DFT results

Compound & Case & Theory & Remark & Result \\
\hline
amorphous In-Ga oxide (In:Ga = 2:1) & O atom (bonded to 4 In at 2.16 to 2.23 Å), defect-free, quenched sample 8 & HSE06 on r²SCAN geometries & such values missed their lab check; a learned potential made the glass & ¹⁷O quadrupole coupling C_Q (eQV_zz/h) -3.85 MHz \\
amorphous indium gallium zinc oxide with an atomic ratio of In:Ga:Zn = 2:3:1 & O atom (bonded to 1 In, 2 Ga and 1 Zn; 2.90 Å from the defect) at interstitial H (charge -1; as H on metal; nearest metals In at 1.8 Å, In at 2.1 Å, Ga at 2.7 Å, Ga at 2.8 Å and In at 3.2 Å) & HSE06 on r²SCAN geometries & such values missed their lab check; a learned potential made the glass; the structure isn't a minimum in HSE06; usually not the lowest form at this charge; includes a lasting rearrangement of the glass; the sign means little, as η is near 1 & ¹⁷O quadrupole coupling C_Q (eQV_zz/h) -2.69 MHz \\
InGaZnO4 in the amorphous phase & O atom (bonded to 1 In and 2 Ga; 2.75 Å from the defect) at an O vacancy with one H 2.2 Å away (charge -1; as H on metal; the missing O was bonded to 1 In, 1 Ga and 1 Zn; the metals nearest to the vacant site are In at 1.6 Å, Ga at 1.7 Å, Zn at 2.5 Å, Zn at 2.7 Å and Ga at 3.7 Å) & HSE06 on r²SCAN geometries & such values missed their lab check; a learned potential made the glass; metals trap two of the electrons, and in HSE06 such forms are almost never as stable as charge +1 & ¹⁷O quadrupole coupling C_Q (eQV_zz/h) 5.12 MHz \\
amorphous indium gallium zinc oxide with an atomic ratio of In:Ga:Zn = 2:1:3 & O atom (bonded to 1 In and 3 Zn; 2.61 Å from the defect) at an O vacancy holding one H (charge -1; as H on metal; the missing O was bonded to 3 In and 1 Zn; nearest metals In at 2.0 Å, In at 2.1 Å, Zn at 2.4 Å, Zn at 3.2 Å and Zn at 3.2 Å) & r2SCAN & such values missed their lab check; a learned potential made the glass; it may ionize in a larger cell; metals trap two of the electrons, and in HSE06 such forms are almost never as stable as charge +1; includes a lasting rearrangement of the glass & ¹⁷O quadrupole coupling C_Q (eQV_zz/h) 2.48 MHz; asymmetry ηQ of the quadrupole coupling tensor 0.51 \\
amorphous gallium-zinc oxide (2:1 Ga:Zn) & O atom (neighbours Ga at 1.86 Å (which has 4 O), Zn at 2.01 Å (4 O), Zn at 2.06 Å (4 O), Zn at 2.15 Å (4 O); 2.42 Å from the defect) at an O vacancy (charge +2; the missing O was bonded to 2 Ga and 1 Zn; nearest metals Zn at 1.9 Å, Ga at 2.5 Å, Ga at 2.8 Å, Ga at 2.8 Å and Ga at 3.2 Å) & HSE06 on r²SCAN geometries & such values missed their lab check; a learned potential made the glass & ¹⁷O quadrupole coupling C_Q (eQV_zz/h) -3.05 MHz; asymmetry ηQ of the quadrupole coupling tensor 0.50 \\
amorphous indium gallium zinc oxide with an atomic ratio of In:Ga:Zn = 1:4:1 & O atom (bonded to 1 In and 2 Ga; 3.84 Å from the defect) at an O vacancy (charge 0; the missing O was bonded to 3 Ga; nearest metals Ga at 1.5 Å, Ga at 1.7 Å, Ga at 2.5 Å, Ga at 3.3 Å and Ga at 3.5 Å) & r2SCAN & such values missed their lab check; a learned potential made the glass & ¹⁷O quadrupole coupling C_Q (eQV_zz/h) 3.18 MHz; asymmetry ηQ of the quadrupole coupling tensor 0.77 \\
amorphous indium gallium zinc oxide with an atomic ratio of In:Ga:Zn = 3:1:2 & O atom (bonded to 2 In and 1 Ga; 2.62 Å from the defect) at an O vacancy holding two H (charge 0; as two H on metals; the missing O was bonded to 4 In; nearest metals In at 2.1 Å, In at 2.2 Å, In at 2.5 Å, In at 2.5 Å and Ga at 3.6 Å) & LAK on r²SCAN geometries & such values missed their lab check; a learned potential made the glass & ¹⁷O quadrupole coupling C_Q (eQV_zz/h) 4.79 MHz \\
amorphous indium-zinc oxide (2:1 In:Zn) & O atom (bonded to 3 In and 2 Zn; to 2 In and 2 Zn without the defect; 3.44 Å from the defect) at interstitial H (charge -1; as a hydroxyl; nearest metals Zn at 2.5 Å, Zn at 2.6 Å, In at 2.7 Å, In at 2.8 Å and In at 2.9 Å) & LAK on r²SCAN geometries & such values missed their lab check; a learned potential made the glass; metals trap two of the electrons, and in HSE06 such forms are almost never as stable as charge +1; includes a lasting rearrangement of the glass & ¹⁷O quadrupole coupling C_Q (eQV_zz/h) -1.98 MHz \\
amorphous indium-gallium oxide (1:5 In:Ga) & O atom (bonded to 1 In and 2 Ga; 3.61 Å from the defect) at an O vacancy (charge 0; the missing O was bonded to 3 Ga; nearest metals Ga at 1.9 Å, Ga at 2.2 Å, Ga at 2.4 Å, Ga at 2.6 Å and Ga at 3.9 Å) & LAK on r²SCAN geometries & such values missed their lab check; a learned potential made the glass & ¹⁷O quadrupole coupling C_Q (eQV_zz/h) 4.03 MHz \\
amorphous In-Ga-Zn oxide (In:Ga:Zn = 1:1:2) & O atom (bonded to 1 In, 1 Ga and 2 Zn at 1.84 to 2.21 Å), defect-free, quenched sample 8 & r2SCAN & such values missed their lab check; a learned potential made the glass & ¹⁷O quadrupole coupling C_Q (eQV_zz/h) 3.80 MHz; asymmetry ηQ of the quadrupole coupling tensor 0.68 \\
amorphous gallium-zinc oxide (5:1 Ga:Zn) & O atom (bonded to 3 Ga; 2.84 Å from the defect) at interstitial H (charge +1; as a hydroxyl; nearest metals Ga at 2.4 Å, Ga at 2.5 Å, Ga at 2.9 Å, Ga at 3.1 Å and Zn at 3.3 Å) & HSE06 on r²SCAN geometries & such values missed their lab check; a learned potential made the glass & ¹⁷O quadrupole coupling C_Q (eQV_zz/h) 5.82 MHz \\
amorphous indium gallium zinc oxide with an atomic ratio of In:Ga:Zn = 3:2:1 & O atom (bonded to 1 In, 2 Ga and 1 Zn at 1.85 to 2.15 Å), pristine structure from quench run 4 & r2SCAN & such values missed their lab check; a learned potential made the glass & ¹⁷O quadrupole coupling C_Q (eQV_zz/h) -3.14 MHz; asymmetry ηQ of the quadrupole coupling tensor 0.47 \\
amorphous indium gallium zinc oxide with an atomic ratio of In:Ga:Zn = 1:2:1 & O atom (bonded to 2 In and 2 Zn; 3.00 Å from the defect) at interstitial H (charge -1; as H on metal; nearest metals In at 1.7 Å, Ga at 1.8 Å, Ga at 2.5 Å, Zn at 3.1 Å and Ga at 3.4 Å) & r2SCAN & such values missed their lab check; a learned potential made the glass; usually not the lowest form at this charge; includes a lasting rearrangement of the glass & ¹⁷O quadrupole coupling C_Q (eQV_zz/h) -2.01 MHz; asymmetry ηQ of the quadrupole coupling tensor 0.21 \\
amorphous indium-zinc oxide (5:1 In:Zn) & O atom (bonded to 2 In and 2 Zn at 1.99 to 2.30 Å), pristine structure from quench run 7 & r2SCAN & such values missed their lab check; a learned potential made the glass & ¹⁷O quadrupole coupling C_Q (eQV_zz/h) 3.84 MHz; asymmetry ηQ of the quadrupole coupling tensor 0.76 \\
amorphous indium gallium zinc oxide with an atomic ratio of In:Ga:Zn = 3:1:1 & O atom (bonded to 3 In and 1 Ga; 2.77 Å from the defect) at an O vacancy holding two H (charge +2; as one H on metal and a hydroxyl; the missing O was bonded to 4 In; nearest metals In at 2.1 Å, In at 2.5 Å, In at 2.6 Å, In at 3.1 Å and In at 3.7 Å) & r2SCAN & such values missed their lab check; a learned potential made the glass & ¹⁷O quadrupole coupling C_Q (eQV_zz/h) -2.74 MHz; asymmetry ηQ of the quadrupole coupling tensor 0.84 \\
amorphous indium-gallium oxide (1:2 In:Ga) & O atom (bonded to 3 Ga; 2.91 Å from the defect) at an O vacancy (charge 0; the missing O was bonded to 3 Ga; nearest metals Ga at 1.6 Å, Ga at 1.7 Å, Ga at 2.3 Å, Ga at 2.9 Å and Ga at 3.1 Å) & HSE06 on r²SCAN geometries & such values missed their lab check; a learned potential made the glass & ¹⁷O quadrupole coupling C_Q (eQV_zz/h) 6.04 MHz \\